Computed values

r2SCAN+rVV10 predicts that Ge2Se5 (P4_12_12, No. 92) has a computed least direct gap of 1.69 eV. DFT-HSE06 predicts that CuMg2GaS4 (I-42m) has a computed least direct gap of 2.96 eV and a computed band gap with spin-orbit coupling of 2.95 eV. DFT-r2SCAN gives BaCrHfO6 (P1, No. 1) a computed least direct gap of 2.53 eV. DFT-r2SCAN predicts that LaTiVN4 (Pna2_1, No. 33) has a computed least direct gap of 1.98 eV. DFT-r2SCAN predicts that Sr2AlS3 (P-31m, No. 162) has a computed least direct gap of 2.22 eV. r2SCAN+U predicts that cobalt trifluoride (Pnma, No. 62) has a computed least direct gap of 2.41 eV. DFT-HSE06 predicts that BaFeGaO4 (Cmc21) has a computed least direct gap of 4.70 eV. DFT-HSE06 predicts that Zn3(PO4)2 (Aea2) has a computed least direct gap of 5.51 eV.